Computed values

Q: What does PBE0-D3(BJ)/SMD//B3LYP-D4 give for H3PO4-assisted hydrolysis of the Ge–Si bond in the SiGe cluster model Ge(SiH3)(OH)2-SiH3 in aqueous solution (3 additional explicit water molecules, 1 M etchant, direct pathway without adduct formation) (remark: this method missed its lab check; a lower path may exist; ωB97M-V's barriers for Ge and SiGe are far above those from measured etch rates)?
A: The Gibbs free energy of activation ΔG‡ at 25 °C for the greatest climb from the reactants or any previously reached minimum is 167.4 kJ/mol and the common logarithm of the transition-state theory (TST) rate per bond per second in 1 molar etchant at 25 °C is -16.5.

Q: What does ωB97M-V/C-PCM//B3LYP-D4 give for the aqueous cleavage of the Si-O bond of Si(OSiH3)2Cl-OSiH3 (a cluster model of SiO2) by water (helped by H3PO4) (3 further explicit waters, etchant at 1 mol/L, an alternative to the lowest path found, associative path) (remark: this method missed its lab check; a structure keeps a stray imaginary mode)?
A: The Gibbs free energy of activation ΔG‡ at 25 °C for the greatest climb from the reactants or any previously reached minimum is 82.3 kJ/mol.

Task: estimate the LC-ωPBE-D3(BJ)/SMD//B3LYP-D4 result for the cleavage of the Si–Cl bond in Si(OH)3-Cl by aqueous HF (3 extra explicit H2O, [etchant] = 1 M, associative alternative to the lowest pathway found) (remark: this method missed its lab check).
Answer: Gibbs free energy of activation ΔG‡ at 25 °C for the greatest climb from the reactants or any previously reached minimum 52.2 kJ/mol

Q: What does ωB97M-V/SMD//B3LYP-D4 give for the aqueous cleavage of the Ge-F bond of Ge(OH)3-F by H2O2 (keeping its O-O bond) (3 further explicit waters, etchant at 1 mol/L, associative path) (remark: this method missed its lab check)?
A: The Gibbs free energy of activation ΔG‡ at 25 °C for the greatest climb from the reactants or any previously reached minimum is 51.6 kJ/mol, the common logarithm of the transition-state theory (TST) rate per bond per second in 1 molar etchant at 25 °C is 3.8 and the log10 of the bimolecular Eyring rate constant per bond (L mol⁻¹ s⁻¹, 25 °C, dilute limit) is 3.8.

Task: estimate the ωB97M-V/SMD//B3LYP-D4 result for the wet chemical oxidation of the Si-Si bond of Si(SiH3)F2-SiH3 (Si cluster model) with aqueous Cl2 (1 M etchant, +3 explicit H2O, multi-step oxidation) (remark: this method missed its lab check).
Answer: Gibbs free energy of activation ΔG‡ at 25 °C for the greatest climb from the reactants or any previously reached minimum 64.7 kJ/mol, common logarithm of the transition-state theory (TST) rate per bond per second in 1 molar etchant at 25 °C 1.5 and log10 of the bimolecular Eyring rate constant per bond (L mol⁻¹ s⁻¹, 25 °C, dilute limit) 1.5

Q: What does DLPNO-CCSD(T)/CBS//B3LYP-D4 plus ωB97M-V/SMD solvation give for the Si–H bond-breaking reaction of the model silicon cluster Si(SiH3)F2-H with HF2⁻ in water (plus 3 explicit H2O, etchant conc. 1 M, proceeding associatively) (remark: this method missed its lab check)?
A: The Gibbs free energy of activation ΔG‡ at 25 °C for the greatest climb from the reactants or any previously reached minimum is 44.3 kJ/mol and the common logarithm of the transition-state theory (TST) rate per bond per second in 1 molar etchant at 25 °C is 5.0.

Task: estimate the ωB97M-V/SMD//B3LYP-D4 result for acid hydrolysis of the Si–F bond in SiH3-F by aqueous H3O⁺ (plus 3 explicit H2O, etchant conc. 1 M, proceeding associatively) (remark: this method missed its lab check; probably too high, as the hydronium must stay beside the bond).
Answer: Gibbs free energy of activation ΔG‡ at 25 °C for the greatest climb from the reactants or any previously reached minimum 72.1 kJ/mol, common logarithm of the transition-state theory (TST) rate per bond per second in 1 molar etchant at 25 °C 0.2 and log10 of the bimolecular Eyring rate constant per bond (L mol⁻¹ s⁻¹, 25 °C, dilute limit) 0.2

Q: What does ωB97M-V/C-PCM//B3LYP-D4 give for the aqueous cleavage of the Si-H bond of Si(SiH3)(NH2)(OH)-H (a cluster model of silicon with nitrogen) by F⁻ (3 further explicit waters, etchant at 1 mol/L, associative path) (remark: this method missed its lab check)?
A: The Gibbs free energy of activation ΔG‡ at 25 °C for the greatest climb from the reactants or any previously reached minimum is 67.2 kJ/mol and the common logarithm of the transition-state theory (TST) rate per bond per second in 1 molar etchant at 25 °C is 1.0.